Q: What does LDA give for La₂YCu₃O₆(110) [#12] (3.6 Å film)?
A: The ionization potential (IP) is 4.45 eV.

Task: estimate the vdW-DF3-opt2 result for a sheet of WMoS2Se2 [C2/m] (2 layers).
Answer: ionization potential (IP) 6.05 eV

Q: What does r²SCAN give for BaSrPBr(11-20) [#160] (4.5 Å film)?
A: The ionization potential (IP) is 3.28 eV.

Q: What does r2SCAN+rVV10 give for NaCrF₆(001) [#225] (8.1 Å film)?
A: The ionization potential (IP) is 8.17 eV.